First-principles data

| crystal | case | functional | net Bader charge of Cs [e] | local magnetic moment on the Cs atom from Hirshfeld partitioning [μ_B] | N↑ − N↓ [μ_B] | nearest-neighbour Cs–S distance [angstrom] | nearest-neighbour Cs–Hf distance [angstrom] |
|---|---|---|---|---|---|---|---|
| one Cs atom on suspended single-layer 1T-HfS2 with a closest-spaced pair of V_S, one per face | at the site where it adsorbs | r²SCAN+rVV10 | 0.87 | 0.05 | 1 | 3.66 | 4.15 |